formula & symmetry & case & theory & remark & result \\
\hline
Co₂Sc₄Li & R-3m, #166 & - & HSE06 & doubtful: it relaxed to a cell whose proportions differ from the given one's by over 8% & lowest optical phonon frequency at Γ (imaginary shown as negative) 127.8 cm⁻¹ \\
Co₂Rh₃V₃ & Immm, #71 & under an applied pressure of 12 GPa & r²SCAN & - & calculated band gap 0.0 eV \\